At the r²SCAN on r²SCAN+rVV10 geometries level, a surface Ti atom (bonded to 5 O, and to O of the adsorbate; 1.2 Å below the adsorbate-free surface's top heavy atom; one of 2 alike) beside reacted acetylacetone (enol) (split into C5H7O2 (on Ti) and H (on O)) on clean (110) face of TiO2 in the rutile structure (coverage 0.87 per nm²) (remark: other products may be lower) shows a Bader charge of Ti (ground state) of 2.34 e.
At the r²SCAN on r²SCAN+rVV10 geometries level, a surface Ti atom (bonded to 5 N and H, and to Si of the adsorbate; 0.1 Å below the adsorbate-free surface's top heavy atom) beside the adsorbed product of the step SiH3(NiPr2) → SiH3* + NiPr2* on clean TiN(100) slab (coverage 0.86 per nm²) (remark: the product may have lower forms) shows a Bader charge of Ti (ground state) of 1.83 e and a Bader charge of Ti (with the core hole, counting its charge) of 1.45 e.
At the r²SCAN on r²SCAN+rVV10 geometries level, a surface Ti atom (bonded to 8 Si, and to Cl of the adsorbate; level with the adsorbate-free surface's top heavy atom; one of 2 alike) beside reacted SiMe2Cl2 (split into C2H6ClSi (on Si and Ti) and Cl (on Ti)) on bare C54-phase TiSi2(001) (coverage 0.64 per nm²) (remark: the thin slab distorts; the surface is metastable, as it has a lower form; other products may be lower) shows a Bader charge of Ti (ground state) of 1.29 e, a Bader charge of Ti (with the core hole, counting its charge) of 0.89 e and a range of the initial-state Ti 2p3/2 shifts over the like atoms (highest less lowest) of 0.22 eV.